Computed values

- β-ferrous molybdate, u: Fe 0: r2SCAN+U with 0 eV on Fe overpotential of oxygen evolution 0.57 V, free energy of the step from OH to O 1.59 eV, free energy of adsorbed OH 0.53 eV
- SmMg2Si2 [P4/mmm]: r2SCAN, Reuss's bound at 300 K Reuss bulk modulus at 300 K by r2SCAN 69.7 GPa
- Zr3Si [P42/n], (310) surface: DFT (r2SCAN) work function 3.40 eV
- trigonal ordered In0.5Ga0.5Se [P3m1, no. 156]: G₀W₀@r2SCAN calculated band gap by G0W0 1.18 eV
- monoclinic potassium orthomolybdate [C2/m, no. 12]: hybrid DFT (HSE06) calculated least direct gap 6.02 eV
- (10-10) hexagonal Ru3LaB2 surface [P6/mmm, no. 191]: DFT (r2SCAN) (remark: on (10−10), next to La and Ru) energy of H2O's fragments side by side in r2SCAN -2.35 eV
- triclinic SnZnF4 [P-1, no. 2]: hybrid DFT (HSE06) calculated least direct gap 4.11 eV
- tetragonal Al4Ag8Th [I4/mmm, no. 139]: DFT (r2SCAN) volume 17.9 Å³/atom
- monoclinic PdCaSi [P2_1/c, no. 14], compare: mixture: PBEsol against the same mixture relaxed again energy in PBEsol above the mixture of its competing phases 2 meV per atom
- (100) monoclinic Hf8C2O surface [C2/m, no. 12]: DFT (r2SCAN) surface energy 2.13 J/m2
- monoclinic silver(I) cyanate [P2_1/m, no. 11]: r2SCAN+rVV10 shear modulus 8 GPa, Young's modulus 21 GPa
- tetragonal AlCdAgTe3 [I-42d, no. 122]: DFT (r2SCAN) formation energy -0.48 eV/atom
- triclinic W4Ba11O23 [P1, no. 1]: DFT (r2SCAN) volume 17.2 Å³/atom
- (20-21) hexagonal AlHf3 surface [P6_3/mmc, no. 194]: DFT (r2SCAN) work function 4.02 eV
- (120) orthorhombic GaLaBaO4 surface [P2_12_12_1, no. 19]: DFT (r2SCAN) surface energy 1.01 J/m2
- cubic Zr3ScN4 [Pm-3m, no. 221]: r2SCAN+rVV10 formation energy -2.10 eV/atom